First-principles data

Q: What does r²SCAN-D4/SMD//B3LYP-D4 give for the splitting by F⁻, with water as the solvent, of the Hf–N bond in the Hf(OH)₃-NH₂ cluster used to model the oxidised surface of a nitride of hafnium (3 added explicit waters, c(etchant) = 1 mol/L, via initial addition of the new group to the metal) (remark: this method missed its lab check; includes the metal's uptake of water; the metal may hold too few waters)?
A: The Gibbs energy of the reactant complex relative to the separated reactants (25 °C) is -104.5 kJ/mol, the Gibbs energy of the first transition state relative to the separated reactants (Hf-F forms, 25 °C) is -76.1 kJ/mol, the Gibbs energy of the intermediate relative to the separated reactants (with the bond whole and a new group other than water on the metal, 25 °C) is -137.7 kJ/mol, the Gibbs energy of the second transition state relative to the separated reactants (Hf-N breaks, 25 °C) is -96.9 kJ/mol and the Gibbs energy of the product complex relative to the separated reactants (25 °C) is -125.8 kJ/mol.

Task: estimate the PBE0-D3(BJ)/SMD//B3LYP-D4 result for the aqueous cleavage of the Si-O bond of Si(CH3)3-OSi(OH)3 (a cluster model of a silylated oxide or low-k film) by F⁻ (1 M etchant, 3 more waters treated explicitly, associative channel) (remark: this method missed its lab check).
Answer: Gibbs energy barrier at 25 °C (largest rise from the reactants or any minimum reached first) 97.6 kJ/mol and log10 of the Eyring rate per bond in s⁻¹ (25 °C, 1 mol/L of etchant) -4.3

Q: What does rev-vdW-DF2 give for a single Rh atom adsorbed on the bare (001) surface of W₂N in the tetragonal β-Mo₂N structure (remark: the same calculation in r2SCAN+rVV10 missed its lab check on metal adatoms; the surface is metastable, as it has a lower form)?
A: The adsorption energy from the free atom (negative if bound) is -6.084 eV.

Task: estimate the r2SCAN result for an O atom (bonded to 1 In and 3 Ga; to 1 In and 2 Ga without the defect; 2.07 Å from the defect) at an O vacancy holding one H (charge -1; as H on metal; the missing O was bonded to 3 Ga; nearest metals Ga at 2.1 Å, Ga at 2.2 Å, Ga at 2.3 Å, Ga at 3.1 Å and Ga at 3.7 Å) in amorphous oxide of In and Ga in the atomic ratio 1:5 (remark: not checked against measurements; a learned potential made the glass; metals trap two of the electrons, and in HSE06 such forms are almost never as stable as charge +1; includes a lasting rearrangement of the glass; without the cell's charged background, about 0.2 eV higher per unit of positive charge; with the core hole its sign may differ).
Answer: initial-state O 1s binding-energy shift (relative to its element's mean in the defect-free film) -0.11 eV and initial-state O 1s binding-energy shift (relative to the same atom without the defect) 0.20 eV

Q: What does r²SCAN-D4/SMD//B3LYP-D4 give for the breaking of the P–O linkage by the OH⁻ ion in water for phosphosilicate glass modeled as the PO(OH)₂-OPO(OH)₂ cluster (1 M etchant, +3 explicit H2O, dissociative route) (remark: this method missed its lab check; no saddle was found, so a constrained structure stands in for it; in ωB97M-V/SMD it lies below a neighboring minimum, so is no barrier from that side)?
A: The Gibbs energy of the first transition state relative to the separated reactants (P-O breaks and 3 H transfers, 25 °C) is -20.3 kJ/mol and the Gibbs energy of the second transition state relative to the separated reactants (P-O forms, 25 °C) is -19.2 kJ/mol.

Q: What does PW6B95-D3(BJ)//ωB97X-D3(BJ) give for the reactant complex of the gas-phase protolysis CuI + HCOOH → Cu(HCOO) + HI (singlet) (remark: not checked against measurements)?
A: The enthalpy at 298 K relative to the separated reactants is -105.4 kJ/mol.

Task: estimate the PBEsol + Boltzmann transport with a constant mean free path result for tetragonal BaAuSn₃ (I4mm) (cell and coordinates from the r²SCAN meta-GGA) (remark: the same calculation in r2SCAN missed its lab check; so anisotropic that a polycrystal's value can lie far from the mean).
Answer: apparent carrier density from the size of the mean Hall coefficient at 295 K 0.641 ×10²² cm⁻³ and Hall mobility at 295 K per nm of mean free path 4.09 cm²/(V s)

Q: What does r2SCAN give for an O atom (bonded to 2 In and 1 Zn; 3.54 Å from the defect) at interstitial H (charge +1; as a hydroxyl; nearest metals Ga at 2.5 Å, Zn at 2.6 Å, In at 2.8 Å, In at 2.8 Å and In at 3.0 Å) in non-crystalline In–Ga–Zn oxide with [In]:[Ga]:[Zn] = 2:2:1 (remark: such values missed their lab check; a learned potential made the glass)?
A: The quadrupole coupling C_Q of ¹⁷O is 4.80 MHz and the field-gradient asymmetry η is 0.78.

Q: What does r2SCAN give for an O atom (of a hydroxyl; neighbours In at 2.16 Å (which has 6 O), Zn at 2.21 Å (5 O), In at 2.40 Å (5 O); H at 1.002 Å; 1.0 Å from the defect) at interstitial H (charge -1; as a hydroxyl; nearest metals In at 2.6 Å, In at 2.6 Å, Zn at 2.7 Å, In at 2.8 Å and In at 2.8 Å) in amorphous In-Ga-Zn oxide (In:Ga:Zn = 4:1:1) (remark: such values missed their lab check; a learned potential made the glass; metals trap two of the electrons, and in HSE06 such forms are almost never as stable as charge +1)?
A: The quadrupole coupling C_Q of ¹⁷O is -2.75 MHz and the field-gradient asymmetry η is 0.58.

Task: estimate the PBE0-D3(BJ)//ωB97X-D3(BJ) result for the gas-phase ion-pair formation e⁻ + AsH(tBu) → AsH⁻ + tBu⁺ + e⁻ (remark: not checked against measurements).
Answer: thermochemical threshold energy at 0 K 7.86 eV

Q: What does transition-state theory on rev-vdW-DF2//r²SCAN+rVV10 give for the reaction Ru(EtCp)2 → C14H17Ru* + H* (by C-H scission; Ru(EtCp)2 = bis(ethylcyclopentadienyl)ruthenium) at a full inhibitor layer of thiophene (bound by thiophene → C4H4S*; 2.5 per nm²) on clean Ru(0001) surface (supercell area 1.57 nm², p_gas = 10 Pa) (remark: not checked against measurements; assumes that the H is carried off; with estimated vibrations)?
A: The log10 of the net rate per site in s⁻¹, ignoring competing reactions (150 °C) is -0.9, the log10 of the net rate per site in s⁻¹, ignoring competing reactions (250 °C) is -1.1 and the log10 of the net rate per site in s⁻¹, ignoring competing reactions (350 °C) is -1.2.

Q: What does PBE0-D3(BJ) give for the gas-phase reaction In(iPr)Cl2 → InHCl2 + propene (remark: not checked against measurements)?
A: The reaction enthalpy at 298 K is 109.2 kJ/mol and the reaction entropy at 298 K and 1 bar is 160 J/(mol K).